First-principles data

When a near-interface V_S–H defect in an a-HfO2/ML WS2 stack (interface 1, 1.5 Å deep in the monolayer WS2) is calculated with HSE06+D3(BJ) (remark: one site in one model; this method missed its lab check), the Fermi-contact term A_iso for W-183, atom of highest spin density, q = -2 is -26.9 MHz.

When Cl elimination from adsorbed SiClF to adsorbed SiF on Si-terminated ZrSi2(021) (lattice axes c < a < b) is calculated with rev-vdW-DF2 (remark: the barrier may be too low, as DFT didn't follow the whole path; the saddle is mainly another motion than the bond's breaking), the transition-state Si–Cl bond length for the bond being broken is 2.28 angstrom, the ν‡ (magnitude of the imaginary frequency, fixed slab) is 18 cm⁻¹, the net Bader charge on the adsorbate in the activated complex is -0.42 e and the ZPE(TS) − ZPE(reactant state) is -0.01 eV.

When the etch step (*C)2(*CH)CH + H(g) → (*C)2CH2 + *CH• (H• breaking the C-C dimer bond) on hydrogen-terminated diamond(100) (2×1), a single H on every dimer atom (1.01 nm² surface cell) is calculated with r2SCAN+rVV10, the carbon-hydrogen distance in the transition-state geometry, for the bond that forms is 1.58 angstrom, the C···C separation in the transition state, a bond that is broken is 2.02 angstrom and the ω_imag at the TS, lower bound on its absolute value is 1526 cm⁻¹.

When an O vacancy with added NH near the interface of HfO2 on Si(001) (0.3 Å into the amorphous HfO2 from interface 1, the upper (001) face of Si against HfO2) is calculated with r2SCAN (remark: one site in one model; a metastable level in HSE06; the passivant doesn't stay bonded at the defect; its rebonding leaves an atom further out short of a bond; the same calculation in HSE06 missed its lab check), the trap energy ET − EV for the -1/-2 transition, referenced to the Si valence band is 0.24 eV.